Simulation summary

We ran r2SCAN+rVV10 on the (010) surface of CaMgF4 in Cmc21 and found that its E_vac − E_VBM is 8.43 eV.

We ran r²SCAN on the (12-30) surface of Sm3WO6Cl3 in P63/m and found that its surface energy σ is 0.63 J/m².

We ran HSE06 on GeTe in Pnma and found that its calculated lowest direct bandgap is 0.82 eV.

When PdTl₂(110) in I4/mcm is calculated with r²SCAN, the WF is 3.75 eV.